Task: estimate the r²SCAN result for the (110) surface of Sr2Ca2Mg (I4/mmm) (14.7 Å film).
Answer: DOS near E_F (about ±0.2 eV) 1.019 states/eV per atom

Task: estimate the LDA result for the neutral sulfur vacancy (4-fold site) in Co1 S3 V1 (P21/m, No. 11) (30-atom cell).
Answer: total magnetization of the cell 0.015 Bohr magnetons and highest spin moment of any atom 0.010 Bohr magnetons

Task: estimate the r²SCAN result for CuBSSe (I212121).
Answer: a 5.033 angstrom, lattice parameter b 5.236 angstrom and unit-cell edge length c 9.355 angstrom

Task: estimate the vdW-DF3-opt2 result for S1 Sn1 Te1 (P21/m, No. 11).
Answer: calculated VBM–CBM gap 0.00 eV

Q: What does SOGGA give for La2 Mg1 Pt3 Zn4 (P-4m2, No. 115)?
A: The DOS near E_F (about ±0.4 eV) is 0.528 states/eV per atom.

Task: estimate the HSE06+D3(BJ) result for C3 Cl4 Se2 (P21/m, No. 11).
Answer: calculated maximum bandgap in the neighbourhood of the Fermi energy 2.532 eV and calculated HOMO-LUMO gap 2.532 eV

Q: What does HSE06 give for a (101)-oriented Ag1 Cu4 Zn5 surface (P4/mmm, No. 123) (11.2 Å film)?
A: The calculated VBM–CBM gap is 0.00 eV.

Task: estimate the HSE06 result for indium replacing palladium in Au2 Pd1 Zn5 (C2/m, No. 12) (1 in 4).
Answer: DOS near E_F (about ±0.4 eV) 0.200 states/eV per atom

Q: What does r²SCAN give for As1 Rh1 Te1 (P21/c, No. 14)?
A: The a is 6.430 angstrom, the lattice parameter b is 6.213 angstrom, the unit-cell edge length c is 6.403 angstrom, the density ρ is 8.207 g cm⁻³, the nearest-neighbor distance averaged over all atoms is 2.517 angstrom and the angle β between the conventional lattice vectors a and c is 104.9 °.
As measured, As1 Rh1 Te1 (pyrite type, Pa-3) has a density of 8.66 g/cm³ (298 K, X-ray density).

Task: estimate the HSE12s+SOC result for a (100)-cut slab of La1 Mg1 Y1 (about 8 Å thick).
Answer: calculated VBM–CBM gap 0.00 eV

Task: estimate the r²SCAN-L result for the neutral hafnium vacancy in Hf1 Mg2 Sc3 (P4/mmm, No. 123) (24-atom cell).
Answer: DOS near E_F (about ±0.4 eV) 1.112 states/eV per atom

Task: estimate the PBEsol result for Ag4 La5 Sn1 (P4/mmm, No. 123).
Answer: DOS near E_F (about ±0.2 eV) 1.046 states/eV per atom

Q: What does PET-MAD-S 1.6 (machine-learned potential) give for ordered Ba1.5Sr0.25Ca1.25Mg (C2/m, No. 12)?
A: The aggregate shear-wave velocity V_S is 1.854 km/s and the Debye temperature derived from elastic moduli is 170.4 K.

Task: estimate the r²SCAN result for As1 Cs1 Cu1 (P-1, No. 2).
Answer: volume 31.4 Å³/atom

Q: What does PBEsol+DMFT give for Ba3 Mn1 O9 Ti2 (P-3m1, No. 164)?
A: The largest persistent d-electron local moment in the paramagnet is 2.965 Bohr magnetons and the max. d-shell μ_inst is 3.173 Bohr magnetons.

Q: What does r²SCAN+rVV10 give for Co2 Ni5 Pd4 (C2/m, No. 12)?
A: The total magnetic moment per atom is 0.83 Bohr magnetons per atom.

Q: What does r²SCAN+D3(BJ)-ATM give for an isolated sheet of O6 Pt2 Sn1 (C2/m, No. 12) (1 layer)?
A: The orientationally averaged effective hole mass (harmonic average) is 1.669 m0.

Task: estimate the rSCAN result for F4 K1 O2 Os1 Rb1 (Cm, No. 8) (remark: doubtful).
Answer: electron effective mass 5.12 m0

Q: What does DD-RSH-CAM give for hydrogen replacing oxygen (site 3 of 4) in monocalcium aluminate (CaAl2O4) (P21/m, No. 11) (12.5% H)?
A: The calculated maximum bandgap in the neighbourhood of the Fermi energy is 5.902 eV, the total magnetization of the cell is 1 Bohr magnetons and the highest spin moment of any atom is 0.115 Bohr magnetons.

Q: What does r²SCAN+SOC give for NbW3Se5Te3 (Cm)?
A: The DOS near E_F (about ±0.4 eV) is 0.358 states/eV per atom.

Q: What does r²SCAN give for the neutral silver vacancy in Ag1 Sb3 (R-3m, No. 166) (52-atom cell)?
A: The mean outward relaxation of the nearest neighbours around the defect is 0.061 angstrom and the maximum atomic displacement in the host lattice is 0.086 angstrom.

Q: What does r²SCAN+D4+SOC give for the (11-20) surface of zinc selenide (ZnSe) (R3m, No. 160) (9.9 Å film) (remark: doubtful: it includes the strain energy of another functional's geometry)?
A: The surface formation energy is 0.49 J m-2.
As measured, ZnSe (F-43m) has a surface energy of 0.6 J/m² ((110) face, fracture energy, fracture experiments).

Q: What does r²SCAN give for the neutral boron vacancy (site 1 of 2) in B2 Ba2 Cl1 O6 Yb1 (P21/m, No. 11) (48-atom cell) (remark: doubtful)?
A: The DOS near E_F (about ±0.4 eV) is 1.064 states/eV per atom.

Task: estimate the r²SCAN result for Cl1 F3 H1 Na5 (Cm, No. 8).
Answer: calculated VBM–CBM gap 4.64 eV